Computed values

formula, method, remark, upper limit of log10 k∞ (k∞ in s⁻¹) at 200 °C, upper limit of log10 k∞ (k∞ in s⁻¹) at 300 °C, upper limit of log10 k∞ (k∞ in s⁻¹) at 400 °C
gas-phase reaction BBr3 → BBr2 + Br, a collision-limit estimate on ωB97M(2)//PBE0-D3(BJ), not checked against measurements, -28.6, -20.6, -15.0
the gas-phase reaction ZrI3 → ZrI2 + I, a collision-limit estimate on r2SCAN-D4//PBE0-D3(BJ), not checked against measurements; a ground state's spin is unsure, -22.7, -15.8, -10.9